Simulation summary

Task: estimate the PBEsol + Landauer transport result for the bcc Mo Σ13(510)[001] symmetric tilt GB with Cl solute (substituting for Mo, 1.32 solute atoms per nm²) (remark: the same calculation in r2SCAN missed its lab check on pure metals' clean boundaries; may not be converged).
Answer: specific resistance added to the clean boundary's 0.166 fΩ m², specific resistance 0.726 fΩ m², mean electron reflection probability 48.0 % and Landauer conductance per area 0.6609 ×10¹⁵ S/m²